{"compound": "hexagonal ZnCa", "space_group": "P63/mmc", "system": "Mg dopant on a Zn site (site 2 of 2), 1 in 16", "method": "optPBE-vdW", "substitution energy [eV]": 0.73}
{"compound": "tetragonal Rh5Ge7", "space_group": "I4mm", "system": "As dopant on a Ge site (site 1 of 3), 1 in 21", "method": "r²SCAN+SOC", "density of electronic states g(E) within roughly 0.4 eV on either side of the Fermi level [states/eV per atom]": 0.363}
{"compound": "SnSiGe2", "space_group": "Cm", "system": "neutral Ge-on-Si antisite (site 2 of 4), 32-atom cell, from the pure elements", "method": "HSE06 hybrid DFT", "formation energy E_f [eV]": -0.07}
{"compound": "MoCs2OF5", "system": "film with its surfaces parallel to the (100) planes, about 10 Å thick ({110} on the underlying cubic axes)", "method": "vdW-DF-cx", "maximum atom-resolved spin moment [μB]": 0.809}